DFT results

r2SCAN+rVV10 with HSE06 band edges run on β-Ta2N (11-2-1)/cubic GaSb (110) interface (remark: this method failed a lab check: a barrier's change between two metals on one substrate) finished: Φ_Bn = 0.464 eV, Φ_Bp = 0.150 eV
r2SCAN+rVV10 run on MgI2/InSe bilayer finished: interlayer binding energy per unit area = 9.99 meV/Å², vertical distance between the layers = 3.66 Å, interface dipole (ID) = -0.0824 eV
r2SCAN+rVV10 with HSE06 band edges run on PbO/In2Se3-tet bilayer (remark: this method failed a lab check: barrier for holes) finished: VBM of In2Se3-tet relative to PbO = -0.0213 eV
r2SCAN+rVV10 with HSE06 band edges run on Fm-3m RbCl(110) on P63/mmc MoTe2(0001), fit 2 finished: VBM of RbCl relative to MoTe2 = -2.14 eV, CBM of RbCl relative to MoTe2 = 2.95 eV
r2SCAN+rVV10 with HSE06 band edges run on cubic CaSe (100)/monoclinic Lu2SiO5 (10-1) heterostructure finished: VBM of CaSe relative to Lu2SiO5 = 2.79 eV, CBM of CaSe relative to Lu2SiO5 = -0.882 eV
r2SCAN+rVV10 run on bct In (110)/rhombohedral KPrTe2 (10-14) junction (remark: this method failed a lab check: work of separation) finished: ideal work of separation (W_sep) = 0.454 J/m²
r2SCAN+rVV10 run on cubic InAs (111)A/hexagonal MoSe2 (0001) junction finished: ideal work of separation (W_sep) = 0.353 J/m², d_min (film–substrate) = 3.32 Å, dipole-induced potential shift at the interface = -0.0825 eV
r2SCAN+rVV10 with HSE06 band edges run on 1L MoSe2 contacted by CuZn (110) (remark: this method failed a lab check: a barrier's change between two contacts, against spectra) finished: Φ_Bn = 0.594 eV, Φ_Bp = 1.21 eV
HSE06 + spin-orbit coupling run on GaSb/Hg0.0625Zn0.125Cd0.8125Se, pseudomorphic on GaSb(110) (remark: this method failed a lab check: barrier for electrons) finished: CBM of Hg0.0625Zn0.125Cd0.8125Se relative to GaSb = -0.706 eV
r2SCAN+rVV10 run on R-3m RbYS2(0001) on Fd-3m Ge(100) finished: ideal work of separation (W_sep) = 0.396 J/m², d_min (film–substrate) = 3.55 Å, dipole-induced potential shift at the interface = -3.29 eV
r2SCAN+rVV10 run on I4/mmm Sr3Ti2O7(001) on I4/mmm Sr2TiO4(001) finished: ideal work of separation (W_sep) = 1.80 J/m², d_min (film–substrate) = 2.46 Å, dipole-induced potential shift at the interface = -0.0814 eV
r2SCAN+rVV10 run on bixbyite Dy2O3 (110)/cubic InP (110) junction finished: ideal work of separation (W_sep) = 0.763 J/m², d_min (film–substrate) = 2.15 Å, dipole-induced potential shift at the interface = -1.72 eV